[DFT-PBEsol] TiZn2Ge (P4/mmm, No. 123): frequency of the lowest Γ-point optical mode (negative values denote imaginary frequencies) = 142.2 cm-1, ρ_ph(300 K) in the ab plane = 8.656 uOhm cm, phonon-limited resistivity along the c axis at 300 K = 11.62 uOhm cm, electron-phonon coupling strength λ = 0.208, electronic mean free path at T = 300 K = 14.73 nm
[DFT-HSE06] TiSiO4 (Pnc2, No. 30): formation enthalpy = -2.9 eV/atom
[DFT-r2SCAN] Mg2Nb2Se7 (C2/m, No. 12): harmonic average of the effective mass of holes over crystal directions = 0.477 mₑ
[DFT-PBEsol] HgCd3O4 (Pmmm, No. 47), -1.5% [010] uniaxial strain (remark: without LO-TO splitting): highest optical phonon frequency at Γ = 397 cm-1
[DFT-HSE06] BaB2PbO6 (R-3, No. 148) (remark: without LO-TO splitting): highest optical phonon frequency at Γ = 1234 cm-1
[DFT-HSE06] BaCu2Te2 (P-3m1, No. 164): formation enthalpy = -0.9 eV/atom
[HSEsol+SOC] Ti3WC2As2 (P3m1): calculated E_g = 0.0 eV
[PET-OMAD-S (machine-learned potential)] BeCdPb2P4 (I-4, No. 82): C44 = 38.47 GPa, Poisson's ratio (Voigt–Reuss–Hill average) = 0.299, longitudinal sound speed in the polycrystalline material = 4.107 km/s, speed of sound (shear waves, polycrystal) = 2.200 km/s, elastic Debye temperature θ_D = 256.2 K
[r2SCAN+rVV10] 2H-WTe2 (P63/mmc), -0.8% uniaxial strain along [0001] (remark: without LO-TO splitting): highest optical phonon frequency at Γ = 247 cm-1
[DFT-PBEsol] Na2LaBiS4 (P2/m, No. 10): V/N = 24 Å³/atom
[HISS] AlB2-type ZrB2, +1.5% [0001]/[1-100] shear strain: calculated E_g = 0.0 eV
[DFT-PBEsol] CsInCl2 (R-3m, No. 166): V/N = 36 Å³/atom
[DFT-PBEsol] Zr2InC (R3m, No. 160): ρ × λ (directional average) = 21.77 10⁻¹⁶ Ω m², in-plane ρ_0 × λ (⊥ c) = 15.55 10⁻¹⁶ Ω m², ρ × λ parallel to the c axis = 108.0 10⁻¹⁶ Ω m², Poisson's ratio (Voigt–Reuss–Hill average) = 0.228, longitudinal sound speed in the polycrystalline material = 5.775 km/s, speed of sound (shear waves, polycrystal) = 3.430 km/s
[MS-PBEl] Au4In7Sn (P-43m, No. 215): V/N = 24 Å³/atom
[DFT-PBEsol] 9R-ZnS: ε(0) = 9 [lab value: ZnS (sphalerite, F-43m): static permittivity 7.9 (above 1 MHz)]
[DFT-r2SCAN] Cu4SnSb10 (R3m): frequency of the lowest Γ-point optical mode (negative values denote imaginary frequencies) = 25.79 cm-1
[DFT (LDA)] HfMnGa (I4mm, No. 107) (remark: without LO-TO splitting): highest optical phonon frequency at Γ = 246 cm-1
[DFT-HSE06] GdTeSe2O (P4/nmm, No. 129): V/N = 22 Å³/atom
[DFT-PBEsol] Li2InAlSe4 (I-4, No. 82): electron effective mass = 0.25 mₑ
[DFT-PBEsol] AlB2-type HfB2 (P6/mmm), +2% uniaxial strain along [1-100], other dimensions held: frequency of the lowest Γ-point optical mode (negative values denote imaginary frequencies) = 432.4 cm-1
[DFT-HSE06] WMoPtNi (Pmmm): calculated E_g = 0.0 eV
[DFT (LDA)] Mo2Cr3Fe (R-3m, No. 166): V/N = 12 Å³/atom
[DFT-HSE06] Pb2SiS4 (P2_1/m, No. 11): D_calc = 5.347 g/cm^3, average nearest-neighbor distance = 2.320 Å, unit-cell edge length a = 6.695 Å, lattice parameter b = 6.560 Å, unit-cell parameter c = 8.490 Å, conventional-cell β = 108.1 degrees [lab value: Pb2SiS4 (monoclinic, P21/c): density 5.44 g/cm³ (directly measured density)]
[rev-vdW-DF2] AsSeBr (P3m1, No. 156) (remark: doubtful): c-axis lattice thermal conductivity at 300 K = 1.079 W/(m·K)